We ran PBEsol on InCuNiHf (F4̄3m) and found that its density of states N(E) averaged over approximately EF ± 0.2 eV is 0.421 states/eV per atom and its avg. Fermi velocity vF is 4.391 10⁵ m/s.

When ZnCuPtW (F4̄3m) is calculated with GAM, the density of states N(E) averaged over approximately EF ± 0.2 eV is 0.953 states/eV per atom and the avg. Fermi velocity vF is 2.831 10⁵ m/s.

We ran SOGGA on WC-type ruthenium monoboride and found that its density of states N(E) averaged over approximately EF ± 0.2 eV is 0.263 states/eV per atom and its avg. Fermi velocity vF is 6.827 10⁵ m/s.

We ran LDA (VWN) on InLa₂CaN (P4/mmm) (on the lattice of SrLa2InN) and found that its density of states N(E) averaged over approximately EF ± 0.2 eV is 0.533 states/eV per atom.

We ran SCAN on WTaGe2Si2 (Cm) and found that its density of states N(E) averaged over approximately EF ± 0.2 eV is 0.239 states/eV per atom.

We ran r²SCAN+rVV10 on Hf2FeCu (Fm-3m) and found that its density of states N(E) averaged over approximately EF ± 0.2 eV is 0.654 states/eV per atom, its avg. Fermi velocity vF is 3.916 10⁵ m/s, its spin polarisation of the electronic states near the Fermi level is -3.14 % and its maximum site-projected spin moment is 1.482 μB.

We ran PBEsol on BaSi2 (P6/mmm) (+1% uniaxial strain along [11-20]) and found that its density of states N(E) averaged over approximately EF ± 0.2 eV is 0.579 states/eV per atom, its avg. Fermi velocity vF is 5.487 10⁵ m/s, its ΔE vs. the undeformed cell is 0.220 meV/atom and its uniaxial stress σ (positive in tension) is 0.276 GPa.

When ScAgCd2 (Fm-3m) is calculated with PBEsol, the density of states N(E) averaged over approximately EF ± 0.2 eV is 0.434 states/eV per atom and the avg. Fermi velocity vF is 5.734 10⁵ m/s.